Simulation summary

Compound, Symmetry, System, Functional, Remark, Result, experiment
zinc(II) oxide (ZnO), -, uniaxially strained by +2% along [0001], DFT-PBE, doubtful, ε(0) 11.3, unstrained ZnO (P63mc): static permittivity 8.75
Ca2SbTaO6, I4/m, at 6 GPa, DFT-PBEsol, -, calculated minimum direct band gap 1.458 eV, -
Ni2Pd3PtFe2, Amm2, lattice parameters set to Fe2CoPd3Ni2 values, DFT-PBEsol, -, magnetic moment 1.11 μB per atom, -
Si3GeSn2, Imm2, +3% uniaxial strain along [010], DFT-PBEsol, -, calculated band gap 0.00 eV, -
elemental silicon (Si), -, -, DFT-PBE, -, VRH shear modulus G 62.58 GPa; Hill Young's modulus E_H 151.9 GPa; C11 152.8 GPa; C12 56.37 GPa; C44 74.51 GPa, "shear modulus 65.97 GPa (298 K, quasi-isotropic), Young's modulus 161 GPa (polycrystal, polysilicon), C11 165 GPa (diamond, single crystal), C12 63.9 GPa (diamond, single crystal, pure), C44 79.51 GPa (300 K)"
boron nitride (BN), F-43m, at p = 6 GPa, revPBE, -, directional harmonic mean hole mass ⟨1/m_h*⟩⁻¹ 0.524 m₀, -
tungsten triselenide (WSe3), P4/nmm, -, DFT-PBEsol, -, volume per atom 33.5 Å³/atom, -
TaNbAsP, Cm, "+1.5% uniaxial strain along [010], other dimensions held", DFT-PBEsol, -, calculated band gap 0.00 eV, -